DFT (r2SCAN) predicts that monoclinic V2RuIr [P21/m] has an elastic constant (C11) of 418 GPa, an elastic constant (C12) of 195 GPa, an elastic constant (C13) of 194 GPa, an elastic constant (C22) of 345 GPa, an elastic constant (C23) of 210 GPa and an elastic constant (C33) of 442 GPa. r2SCAN shifted to the HSE06 gap predicts that rhombohedral Na3In3TcO8 [R-3m] has a refractive index at long wavelengths of 1.93, an electronic permittivity of 3.72, a refractive index at 589 nm of 1.98, a birefringence at long wavelengths of 0.169, a birefringence at 589 nm of 0.198 and a Abbe number of 23. r2SCAN+rVV10 predicts that orthorhombic RbCdAuSe2 [Cmme] has a volume of 29 Å³/atom. r2SCAN+rVV10 gives rhombohedral Ba3S2 [R-3m] (remark: metallic, and in good metals electrons carry most of the heat) a bulk over shear modulus of 4.58, a longitudinal sound speed of 2.88 km/s, a transverse sound speed of 1.19 km/s, a mean sound speed of 1.34 km/s, a Debye temperature of 117 K and a minimum lattice thermal conductivity of 0.25 W/(m K).